Relaxed structures from a DFT study of Cu substituting for Si at the Σ3 (112)[1-10] symmetric tilt grain boundary in fluorite CoSi2

They can include metastable forms and reference structures, such as a clean host or a free molecule. Learned potentials proposed many of the starting structures, and made any amorphous part.

A periodic cell (Co66CuSi131), relaxed in r2SCAN with the first 27 atoms held:
198
Lattice="11.276 0 0 0 9.2068 0 0 0 24.1439" pbc="T T T"
Si 0.94 2.665 0.966
Si 4.698 2.665 0.966
Si 8.457 2.665 0.966
Co 0.94 4.941 1.145
Co 4.698 4.941 1.145
Co 8.457 4.941 1.145
Si 0.94 7.253 1.174
Si 4.698 7.253 1.174
Si 8.457 7.253 1.174
Si 0.94 2.049 22.768
Si 4.698 2.049 22.768
Si 8.457 2.049 22.768
Si 0.94 6.707 22.861
Si 4.698 6.707 22.861
Si 8.457 6.707 22.861
Co 0.94 4.336 22.952
Co 4.698 4.336 22.952
Co 8.457 4.336 22.952
Si 2.819 5.311 23.992
Si 6.578 5.311 23.992
Si 10.336 5.311 23.992
Co 2.819 7.699 24.004
Co 6.578 7.699 24.004
Co 10.336 7.699 24.004
Si 2.819 0.884 24.141
Si 6.578 0.884 24.141
Si 10.336 0.884 24.141
Co 2.82 1.853 2.004
Co 6.577 1.853 2.002
Co 10.336 1.853 2.004
Si 2.819 8.725 2.092
Si 6.577 8.724 2.092
Si 10.336 8.725 2.092
Si 2.82 4.177 2.209
Si 6.578 4.178 2.208
Si 10.337 4.177 2.208
Si 0.939 1.137 3.198
Si 4.699 1.135 3.2
Si 8.455 1.135 3.2
Co 0.939 8.057 3.246
Co 4.697 8.056 3.247
Co 8.456 8.056 3.247
Si 0.94 5.72 3.267
Si 4.698 5.719 3.266
Si 8.457 5.719 3.266
Si 2.821 2.628 4.258
Si 6.578 2.63 4.255
Si 10.334 2.628 4.258
Co 2.82 4.944 4.345
Co 6.578 4.945 4.344
Co 10.336 4.944 4.344
Si 2.817 7.257 4.347
Si 6.577 7.256 4.345
Si 10.336 7.257 4.347
Co 0.94 1.89 5.364
Co 4.705 1.889 5.365
Co 8.451 1.889 5.364
Si 0.94 4.194 5.42
Si 4.7 4.187 5.419
Si 8.457 4.187 5.419
Si 0.941 8.793 5.416
Si 4.698 8.793 5.417
Si 8.46 8.793 5.417
Si 2.824 1.126 6.455
Si 6.578 1.128 6.481
Si 10.331 1.126 6.455
Si 2.82 5.729 6.505
Si 6.578 5.728 6.505
Si 10.336 5.729 6.505
Co 2.815 8.03 6.515
Co 6.578 8.031 6.509
Co 10.342 8.03 6.515
Si 0.938 2.674 7.537
Si 4.715 2.655 7.553
Si 8.437 2.654 7.553
Co 0.94 4.981 7.596
Co 4.7 4.963 7.589
Co 8.457 4.962 7.589
Si 0.94 7.279 7.623
Si 4.698 7.263 7.589
Si 8.457 7.263 7.589
Co 2.837 1.903 8.624
Co 10.316 1.903 8.624
Co 6.577 1.883 8.684
Si 2.819 4.193 8.664
Si 6.578 4.189 8.664
Si 10.337 4.193 8.663
Si 2.824 8.8 8.654
Si 6.576 8.793 8.655
Si 10.328 8.8 8.653
Si 0.939 1.138 9.589
Si 4.689 1.111 9.743
Si 8.465 1.111 9.743
Si 0.938 5.691 9.744
Si 4.686 5.676 9.737
Si 8.466 5.676 9.737
Co 4.69 8.028 9.798
Co 8.46 8.028 9.798
Co 0.937 8.088 9.863
Si 2.814 7.196 10.715
Si 6.575 7.21 10.695
Si 10.337 7.196 10.714
Si 2.814 2.538 10.811
Si 6.576 2.533 10.849
Si 10.338 2.538 10.812
Co 2.796 4.909 10.864
Co 6.576 4.924 10.853
Co 10.355 4.909 10.863
Co 0.939 1.495 11.803
Si 4.713 4.03 11.799
Si 8.439 4.029 11.799
Si 0.939 3.871 11.884
Co 4.641 1.664 12.034
Co 8.513 1.662 12.034
Si 4.677 8.439 12.016
Si 8.475 8.438 12.017
Si 0.939 8.279 12.135
Si 2.822 6.413 13.015
Si 10.327 6.412 13.015
Si 6.575 6.508 13.012
Co 2.876 4.088 13.153
Co 10.278 4.088 13.152
Co 6.577 4.199 13.18
Si 2.691 1.791 13.292
Si 10.461 1.79 13.292
Si 6.577 1.897 13.277
Co 4.688 7.341 14.013
Co 8.462 7.341 14.014
Cu 0.937 0.379 14.088
Co 0.937 7.119 14.068
Si 4.692 0.449 14.188
Si 8.459 0.448 14.189
Si 0.938 4.882 14.23
Si 4.703 5.014 14.252
Si 8.45 5.013 14.252
Si 2.76 8.044 15.197
Si 6.577 8.043 15.219
Si 10.393 8.044 15.198
Co 6.575 1.121 15.342
Si 2.832 3.436 15.334
Si 10.32 3.436 15.334
Si 6.576 3.468 15.326
Co 2.889 1.123 15.411
Co 10.264 1.123 15.411
Si 0.938 6.506 16.314
Si 4.684 6.579 16.28
Si 8.469 6.578 16.281
Si 0.939 1.873 16.39
Si 4.715 1.946 16.445
Si 8.438 1.945 16.445
Co 0.938 4.192 16.387
Co 4.703 4.262 16.396
Co 8.449 4.262 16.395
Co 2.813 7.312 17.397
Co 6.577 7.31 17.39
Co 10.34 7.313 17.398
Si 2.824 0.401 17.546
Si 6.578 0.408 17.511
Si 10.33 0.401 17.546
Si 2.808 5.001 17.467
Si 6.576 5.015 17.483
Si 10.344 5.001 17.468
Si 0.939 8.068 18.508
Si 4.699 8.077 18.503
Si 8.455 8.077 18.503
Co 0.939 1.167 18.611
Co 4.708 1.18 18.614
Co 8.446 1.181 18.615
Si 0.939 3.462 18.563
Si 4.697 3.485 18.568
Si 8.457 3.485 18.567
Si 2.818 6.543 19.584
Si 10.338 6.543 19.583
Si 6.578 6.55 19.584
Si 2.819 1.947 19.688
Si 10.335 1.947 19.688
Si 6.577 1.954 19.696
Co 2.816 4.24 19.662
Co 6.577 4.245 19.667
Co 10.339 4.24 19.662
Si 0.94 0.413 20.739
Si 4.701 0.415 20.739
Si 8.456 0.416 20.739
Si 0.94 5.021 20.731
Si 4.696 5.024 20.732
Si 8.459 5.024 20.732
Co 0.941 7.311 20.679
Co 4.699 7.314 20.676
Co 8.459 7.314 20.676
Si 2.821 8.087 21.711
Si 6.579 8.088 21.712
Si 10.338 8.087 21.711
Si 2.819 3.568 21.829
Si 6.578 3.569 21.832
Si 10.337 3.568 21.829
Co 2.819 1.164 21.914
Co 6.578 1.164 21.918
Co 10.337 1.164 21.914

A periodic cell (Co66CuSi131), relaxed in r2SCAN with the first 27 atoms held:
198
Lattice="11.276 0 0 0 9.2068 0 0 0 24.1439" pbc="T T T"
Si 0.94 2.665 0.966
Si 4.698 2.665 0.966
Si 8.457 2.665 0.966
Co 0.94 4.941 1.145
Co 4.698 4.941 1.145
Co 8.457 4.941 1.145
Si 0.94 7.253 1.174
Si 4.698 7.253 1.174
Si 8.457 7.253 1.174
Si 0.94 2.049 22.768
Si 4.698 2.049 22.768
Si 8.457 2.049 22.768
Si 0.94 6.707 22.861
Si 4.698 6.707 22.861
Si 8.457 6.707 22.861
Co 0.94 4.336 22.952
Co 4.698 4.336 22.952
Co 8.457 4.336 22.952
Si 2.819 5.311 23.992
Si 6.578 5.311 23.992
Si 10.336 5.311 23.992
Co 2.819 7.699 24.004
Co 6.578 7.699 24.004
Co 10.336 7.699 24.004
Si 2.819 0.884 24.141
Si 6.578 0.884 24.141
Si 10.336 0.884 24.141
Co 2.819 1.853 1.999
Co 6.576 1.851 1.998
Co 10.338 1.851 1.998
Si 2.818 8.723 2.094
Si 6.576 8.721 2.093
Si 10.337 8.721 2.093
Si 2.819 4.178 2.21
Si 6.577 4.176 2.207
Si 10.338 4.176 2.207
Si 0.942 1.13 3.19
Si 4.695 1.13 3.191
Si 8.456 1.127 3.178
Co 8.456 8.049 3.245
Co 0.94 8.052 3.248
Co 4.696 8.052 3.248
Si 0.941 5.714 3.268
Si 4.697 5.715 3.268
Si 8.457 5.713 3.268
Si 6.572 2.622 4.247
Si 10.342 2.622 4.247
Si 2.819 2.624 4.25
Co 6.576 4.936 4.347
Co 10.339 4.935 4.347
Si 6.576 7.247 4.346
Si 10.337 7.247 4.345
Co 2.82 4.94 4.35
Si 2.818 7.25 4.353
Co 8.458 1.874 5.332
Co 0.948 1.878 5.353
Co 4.692 1.878 5.354
Si 0.943 4.182 5.427
Si 4.697 4.183 5.427
Si 8.458 4.18 5.415
Si 0.944 8.777 5.421
Si 4.696 8.778 5.421
Si 8.458 8.774 5.416
Si 6.579 1.105 6.421
Si 10.337 1.104 6.421
Si 2.82 1.113 6.462
Si 2.819 5.712 6.516
Si 6.573 5.71 6.509
Si 10.341 5.71 6.509
Co 2.82 8.016 6.527
Co 6.577 8.008 6.516
Co 10.338 8.007 6.516
Si 0.945 2.653 7.531
Si 4.689 2.653 7.531
Si 8.456 2.657 7.499
Co 0.943 4.957 7.613
Co 4.697 4.958 7.613
Co 8.457 4.96 7.598
Si 0.941 7.248 7.617
Si 4.698 7.249 7.618
Si 8.457 7.251 7.612
Co 2.817 1.879 8.644
Co 6.587 1.878 8.574
Co 10.325 1.877 8.576
Si 6.575 8.773 8.649
Si 10.335 8.773 8.649
Si 2.82 4.165 8.69
Si 6.58 4.171 8.665
Si 10.335 4.17 8.665
Si 2.817 8.773 8.668
Si 0.922 1.109 9.613
Si 4.715 1.111 9.61
Si 8.456 1.106 9.598
Si 0.937 5.631 9.778
Si 4.698 5.632 9.779
Si 8.455 5.642 9.758
Co 0.933 8.033 9.849
Co 8.454 8.046 9.847
Co 4.701 8.035 9.851
Si 6.604 2.506 10.744
Si 10.308 2.506 10.745
Si 2.817 7.16 10.726
Si 6.579 7.151 10.703
Si 10.331 7.152 10.703
Si 2.817 2.471 10.874
Co 2.818 4.868 10.89
Co 6.594 4.865 10.883
Co 10.315 4.865 10.882
Co 4.837 1.492 11.848
Co 0.803 1.498 11.851
Co 8.457 1.454 11.896
Si 0.913 3.872 11.904
Si 4.723 3.868 11.907
Si 8.456 3.849 11.953
Si 0.931 8.325 12.081
Si 4.704 8.321 12.083
Si 8.455 8.296 12.079
Si 6.576 6.53 13.042
Si 10.333 6.53 13.042
Cu 2.82 1.699 13.103
Si 2.817 6.457 13.061
Si 6.615 1.954 13.236
Si 10.296 1.955 13.237
Co 2.818 4.2 13.211
Co 6.575 4.262 13.235
Co 10.34 4.263 13.236
Co 0.942 7.331 14.075
Co 4.692 7.328 14.076
Co 8.455 7.349 14.082
Si 0.954 0.486 14.163
Si 4.682 0.485 14.163
Si 8.456 0.471 14.169
Si 0.958 5.008 14.279
Si 4.679 5.006 14.278
Si 8.457 5.026 14.286
Co 6.58 1.154 15.314
Co 10.333 1.154 15.314
Si 2.818 3.468 15.348
Si 6.579 3.488 15.35
Si 2.819 8.076 15.255
Si 6.564 8.074 15.257
Si 10.349 8.074 15.257
Co 2.818 1.165 15.371
Si 10.334 3.488 15.35
Si 0.941 6.574 16.324
Si 4.697 6.574 16.324
Si 8.457 6.579 16.328
Si 0.931 1.954 16.43
Si 4.706 1.954 16.429
Si 8.457 1.953 16.42
Co 0.934 4.264 16.427
Co 4.704 4.264 16.428
Co 8.457 4.263 16.427
Co 2.819 7.325 17.422
Co 6.577 7.328 17.423
Co 10.337 7.329 17.423
Si 2.818 0.423 17.494
Si 6.577 0.425 17.488
Si 10.338 0.425 17.488
Si 2.819 5.017 17.488
Si 6.579 5.026 17.496
Si 10.335 5.027 17.496
Si 0.94 8.092 18.515
Si 4.698 8.091 18.515
Si 8.457 8.094 18.513
Co 0.937 1.185 18.599
Co 4.7 1.185 18.598
Co 8.457 1.189 18.592
Si 0.939 3.485 18.585
Si 4.698 3.485 18.586
Si 8.456 3.49 18.586
Si 2.819 6.55 19.599
Si 6.578 6.553 19.602
Si 10.336 6.553 19.601
Si 2.819 1.95 19.684
Si 6.578 1.953 19.683
Si 10.336 1.953 19.683
Co 2.819 4.245 19.675
Co 6.577 4.246 19.676
Co 10.337 4.246 19.676
Si 0.94 0.424 20.731
Si 4.699 0.424 20.731
Si 8.458 0.426 20.729
Si 0.941 5.03 20.738
Si 4.698 5.03 20.738
Si 8.457 5.032 20.738
Co 0.941 7.321 20.685
Co 4.699 7.321 20.686
Co 8.458 7.325 20.686
Si 2.821 8.096 21.714
Si 6.58 8.098 21.716
Si 10.338 8.098 21.716
Si 2.819 3.569 21.835
Si 6.578 3.57 21.836
Si 10.337 3.57 21.836
Co 2.819 1.169 21.913
Co 6.578 1.172 21.911
Co 10.336 1.171 21.911

A slab (Co66CuSi131), relaxed in r2SCAN with the first 27 atoms held:
198
Lattice="11.276 0 0 0 9.2068 0 0 0 36.63" pbc="T T F"
Si 0.942 2.056 15.955
Si 4.701 2.056 15.955
Si 8.459 2.056 15.955
Co 0.942 4.343 16.138
Co 4.701 4.343 16.138
Co 8.459 4.343 16.138
Si 0.942 6.712 16.061
Si 4.701 6.712 16.061
Si 8.459 6.712 16.061
Si 2.821 5.323 17.182
Si 6.58 5.323 17.182
Si 10.339 5.323 17.182
Co 2.821 7.716 17.198
Co 6.58 7.716 17.198
Co 10.339 7.716 17.198
Si 2.821 0.9 17.333
Si 6.58 0.9 17.333
Si 10.339 0.9 17.333
Si 0.942 2.677 18.299
Si 4.701 2.677 18.299
Si 8.459 2.677 18.299
Co 0.942 4.953 18.475
Co 4.701 4.953 18.475
Co 8.459 4.953 18.475
Si 0.942 7.269 18.515
Si 4.701 7.269 18.515
Si 8.459 7.269 18.515
Co 2.831 4.141 6.496
Co 6.59 4.141 6.496
Co 10.348 4.141 6.496
Si 2.828 6.376 6.548
Si 6.587 6.377 6.548
Si 10.345 6.376 6.548
Si 0.951 4.949 7.436
Si 4.709 4.949 7.435
Si 8.468 4.949 7.436
Co 0.949 7.262 7.412
Co 4.707 7.262 7.412
Co 8.466 7.262 7.412
Si 0.946 0.348 7.507
Si 4.704 0.348 7.507
Si 8.463 0.348 7.507
Co 2.826 1.195 8.455
Co 6.585 1.195 8.455
Co 10.343 1.195 8.455
Si 2.828 8.095 8.473
Si 6.587 8.095 8.473
Si 10.345 8.095 8.473
Si 2.823 3.446 8.587
Si 6.582 3.446 8.587
Si 10.34 3.446 8.587
Si 0.947 1.936 9.59
Si 4.705 1.936 9.59
Si 8.464 1.936 9.59
Co 0.946 4.244 9.636
Co 4.704 4.244 9.636
Co 8.463 4.244 9.636
Si 0.945 6.536 9.575
Si 4.704 6.536 9.575
Si 8.462 6.536 9.575
Si 2.824 0.433 10.634
Si 6.583 0.433 10.634
Si 10.341 0.433 10.634
Co 2.825 7.327 10.638
Co 6.583 7.327 10.638
Co 10.342 7.327 10.638
Si 2.826 5.024 10.681
Si 6.584 5.024 10.681
Si 10.343 5.024 10.681
Si 0.946 8.099 11.716
Si 4.704 8.099 11.716
Si 8.463 8.099 11.716
Co 0.945 1.18 11.765
Co 4.704 1.18 11.765
Co 8.462 1.18 11.765
Si 0.942 3.475 11.793
Si 4.7 3.475 11.793
Si 8.459 3.475 11.793
Si 2.821 6.552 12.812
Si 6.579 6.552 12.812
Si 10.338 6.552 12.812
Si 2.824 1.944 12.859
Si 6.582 1.944 12.858
Si 10.341 1.944 12.858
Co 2.822 4.245 12.864
Co 6.58 4.246 12.864
Co 10.339 4.245 12.864
Si 0.942 0.434 13.914
Si 4.7 0.433 13.914
Si 8.459 0.433 13.914
Si 0.943 5.035 13.927
Si 4.702 5.035 13.927
Si 8.46 5.035 13.927
Co 0.942 7.329 13.887
Co 4.7 7.329 13.887
Co 8.459 7.329 13.887
Si 2.822 8.108 14.909
Si 6.581 8.108 14.909
Si 10.339 8.108 14.909
Si 2.821 3.575 15.026
Si 6.58 3.575 15.026
Si 10.338 3.575 15.026
Co 2.822 1.181 15.096
Co 6.58 1.181 15.096
Co 10.339 1.181 15.096
Co 2.821 1.869 19.337
Co 6.58 1.869 19.337
Co 10.339 1.869 19.337
Si 2.822 8.741 19.43
Si 6.58 8.741 19.43
Si 10.339 8.74 19.43
Si 2.821 4.193 19.544
Si 6.579 4.192 19.544
Si 10.339 4.192 19.543
Si 0.942 1.148 20.532
Si 4.7 1.148 20.532
Si 8.459 1.146 20.528
Si 0.945 5.732 20.594
Si 4.7 5.732 20.594
Si 8.46 5.731 20.596
Co 0.942 8.07 20.585
Co 4.701 8.07 20.585
Co 8.46 8.068 20.585
Si 2.822 2.642 21.593
Si 6.579 2.644 21.594
Si 10.342 2.643 21.593
Co 2.822 4.96 21.678
Co 6.577 4.962 21.678
Co 10.341 4.961 21.678
Si 2.821 7.266 21.679
Si 6.579 7.266 21.678
Si 10.339 7.266 21.678
Co 0.944 1.9 22.694
Co 4.7 1.9 22.694
Co 8.46 1.898 22.688
Si 8.459 4.191 22.742
Si 0.943 4.195 22.753
Si 4.698 4.194 22.753
Si 0.941 8.806 22.756
Si 4.704 8.806 22.756
Si 8.46 8.808 22.754
Si 2.821 1.136 23.808
Si 6.581 1.14 23.802
Si 10.338 1.14 23.802
Si 2.824 5.729 23.843
Si 6.577 5.734 23.844
Si 10.347 5.733 23.843
Co 2.822 8.039 23.835
Co 6.585 8.041 23.841
Co 10.335 8.041 23.84
Si 0.943 2.655 24.886
Si 4.705 2.654 24.887
Si 8.461 2.655 24.879
Co 0.948 4.949 24.925
Co 4.701 4.949 24.925
Co 8.462 4.952 24.905
Si 0.944 7.252 24.903
Si 4.699 7.252 24.905
Si 8.459 7.254 24.92
Co 2.823 1.891 25.987
Co 6.584 1.882 25.987
Co 10.338 1.883 25.987
Si 2.823 4.194 26.034
Si 6.585 4.193 26.002
Si 10.338 4.194 26.002
Si 2.823 8.788 26.006
Si 6.592 8.782 26.005
Si 10.329 8.784 26.004
Si 0.942 1.129 27.063
Si 4.702 1.129 27.063
Si 8.46 1.145 27.067
Si 0.947 5.729 27.076
Si 4.705 5.728 27.077
Si 8.463 5.702 27.056
Co 0.937 8.018 27.067
Co 4.705 8.017 27.068
Co 8.459 8.011 27.122
Si 6.574 2.667 28.141
Si 10.354 2.668 28.139
Si 2.827 2.659 28.166
Co 2.825 5.001 28.203
Co 6.59 4.968 28.171
Co 10.337 4.97 28.17
Si 6.569 7.215 28.202
Si 10.347 7.216 28.203
Si 2.817 7.282 28.254
Si 0.927 4.132 29.116
Si 4.724 4.131 29.118
Si 8.463 4.139 29.133
Si 8.465 8.882 29.129
Co 0.972 1.858 29.236
Co 4.681 1.855 29.238
Si 0.696 8.817 29.164
Si 4.96 8.816 29.166
Co 8.466 1.864 29.29
Cu 2.827 0.192 29.684
Si 6.558 1.278 30.222
Si 10.373 1.277 30.22

A slab (Co66CuSi131), relaxed in r2SCAN with the first 27 atoms held:
198
Lattice="11.276 0 0 0 9.2068 0 0 0 36.63" pbc="T T F"
Si 0.942 2.056 15.955
Si 4.701 2.056 15.955
Si 8.459 2.056 15.955
Co 0.942 4.343 16.138
Co 4.701 4.343 16.138
Co 8.459 4.343 16.138
Si 0.942 6.712 16.061
Si 4.701 6.712 16.061
Si 8.459 6.712 16.061
Si 2.821 5.323 17.182
Si 6.58 5.323 17.182
Si 10.339 5.323 17.182
Co 2.821 7.716 17.198
Co 6.58 7.716 17.198
Co 10.339 7.716 17.198
Si 2.821 0.9 17.333
Si 6.58 0.9 17.333
Si 10.339 0.9 17.333
Si 0.942 2.677 18.299
Si 4.701 2.677 18.299
Si 8.459 2.677 18.299
Co 0.942 4.953 18.475
Co 4.701 4.953 18.475
Co 8.459 4.953 18.475
Si 0.942 7.269 18.515
Si 4.701 7.269 18.515
Si 8.459 7.269 18.515
Co 2.831 4.14 6.496
Co 6.59 4.14 6.496
Co 10.349 4.14 6.496
Si 2.828 6.375 6.549
Si 6.587 6.375 6.548
Si 10.346 6.375 6.548
Si 0.951 4.948 7.436
Si 4.71 4.948 7.436
Si 8.468 4.948 7.435
Co 0.949 7.261 7.412
Co 4.708 7.261 7.412
Co 8.466 7.261 7.412
Si 0.946 0.347 7.507
Si 4.705 0.347 7.507
Si 8.463 0.347 7.507
Co 2.826 1.194 8.455
Co 6.585 1.195 8.455
Co 10.343 1.194 8.455
Si 2.829 8.094 8.473
Si 6.587 8.094 8.473
Si 10.346 8.094 8.473
Si 2.823 3.445 8.587
Si 6.582 3.445 8.587
Si 10.341 3.445 8.587
Si 0.947 1.936 9.59
Si 4.706 1.936 9.59
Si 8.464 1.936 9.59
Co 0.946 4.243 9.636
Co 4.705 4.243 9.636
Co 8.463 4.243 9.636
Si 0.945 6.535 9.575
Si 4.704 6.535 9.575
Si 8.463 6.535 9.575
Si 2.824 0.432 10.634
Si 6.583 0.433 10.634
Si 10.342 0.432 10.634
Co 2.825 7.326 10.638
Co 6.584 7.326 10.638
Co 10.342 7.326 10.638
Si 2.826 5.023 10.681
Si 6.585 5.024 10.681
Si 10.343 5.024 10.681
Si 0.946 8.098 11.716
Si 4.705 8.098 11.716
Si 8.463 8.098 11.716
Co 0.945 1.179 11.765
Co 4.704 1.179 11.765
Co 8.462 1.179 11.765
Si 0.942 3.474 11.793
Si 4.7 3.474 11.793
Si 8.459 3.474 11.793
Si 2.821 6.551 12.812
Si 6.58 6.551 12.812
Si 10.338 6.551 12.812
Si 2.824 1.943 12.858
Si 6.583 1.943 12.858
Si 10.341 1.943 12.858
Co 2.822 4.245 12.865
Co 6.581 4.245 12.864
Co 10.339 4.245 12.864
Si 0.942 0.433 13.914
Si 4.701 0.433 13.914
Si 8.459 0.433 13.914
Si 0.943 5.035 13.927
Si 4.702 5.035 13.927
Si 8.46 5.035 13.927
Co 0.942 7.328 13.887
Co 4.701 7.328 13.887
Co 8.459 7.328 13.887
Si 2.822 8.107 14.909
Si 6.581 8.107 14.909
Si 10.34 8.107 14.909
Si 2.821 3.574 15.026
Si 6.58 3.574 15.026
Si 10.338 3.574 15.026
Co 2.822 1.18 15.097
Co 6.58 1.18 15.097
Co 10.339 1.181 15.097
Co 2.821 1.867 19.336
Co 6.581 1.869 19.335
Co 10.337 1.869 19.335
Si 2.822 8.739 19.431
Si 6.583 8.74 19.432
Si 10.336 8.74 19.432
Si 2.821 4.192 19.539
Si 6.58 4.194 19.542
Si 10.338 4.194 19.542
Si 0.94 1.146 20.523
Si 4.702 1.146 20.523
Si 8.459 1.145 20.527
Si 0.944 5.732 20.595
Si 4.701 5.733 20.595
Si 8.46 5.734 20.596
Co 0.938 8.069 20.586
Co 4.705 8.07 20.586
Co 8.459 8.069 20.595
Si 2.823 2.64 21.588
Si 6.583 2.647 21.588
Si 10.339 2.647 21.587
Co 2.822 4.954 21.674
Co 6.579 4.965 21.677
Co 10.341 4.965 21.676
Si 2.821 7.26 21.67
Si 6.579 7.272 21.695
Si 10.339 7.272 21.694
Co 0.936 1.896 22.682
Co 4.709 1.896 22.683
Co 8.461 1.894 22.684
Si 8.46 4.189 22.739
Si 0.942 4.195 22.751
Si 4.701 4.195 22.751
Si 0.939 8.799 22.758
Si 4.708 8.8 22.759
Si 8.461 8.799 22.774
Si 2.822 1.126 23.761
Si 6.585 1.137 23.798
Si 10.335 1.137 23.799
Si 2.825 5.723 23.837
Si 6.581 5.734 23.841
Si 10.345 5.733 23.841
Co 2.824 8.024 23.825
Co 6.577 8.038 23.878
Co 10.346 8.038 23.878
Si 0.931 2.66 24.865
Si 4.719 2.661 24.867
Si 8.462 2.651 24.876
Co 0.942 4.959 24.925
Co 4.708 4.96 24.927
Co 8.463 4.956 24.902
Si 0.954 7.258 24.939
Si 4.692 7.26 24.941
Si 8.46 7.254 24.94
Co 2.824 1.886 25.919
Si 2.824 8.802 25.947
Co 6.589 1.875 25.985
Co 10.335 1.875 25.984
Si 2.824 4.176 26.001
Si 6.593 4.185 25.996
Si 10.332 4.185 25.995
Si 6.571 8.774 26.042
Si 10.355 8.774 26.041
Si 0.941 1.139 27.022
Si 4.706 1.14 27.022
Si 8.461 1.148 27.071
Si 0.951 5.702 27.081
Si 4.699 5.703 27.083
Si 8.463 5.686 27.057
Co 1.02 8.046 27.153
Co 4.626 8.048 27.156
Co 8.462 8.004 27.152
Si 2.827 2.602 28.098
Si 6.568 2.647 28.139
Si 10.359 2.648 28.138
Co 2.825 4.868 28.194
Co 6.583 4.95 28.167
Co 10.343 4.95 28.166
Si 2.822 7.03 28.157
Si 6.566 7.185 28.189
Si 10.356 7.186 28.191
Cu 2.829 9.177 29.048
Si 0.918 4.099 29.109
Si 4.732 4.099 29.109
Si 8.463 4.154 29.119
Si 8.483 8.919 29.142
Co 1.006 1.806 29.205
Co 4.647 1.805 29.207
Si 0.522 8.822 29.245
Si 5.14 8.825 29.245
Co 8.464 1.891 29.307
Si 6.55 1.344 30.271
Si 10.38 1.333 30.265
